According to r2SCAN, Hf (R-3m) has a reflectance at 450 nm of 52 %, a reflectance at 550 nm of 55 %, a reflectance at 633 nm of 55 % and a reflectance at 650 nm of 55 %. At the r2SCAN level, Fe2Al (I4/mmm, no. 139) shows a site-projected magnetic moment of Fe of 2.61 μB and a site-projected magnetic moment of Al of -0.11 μB.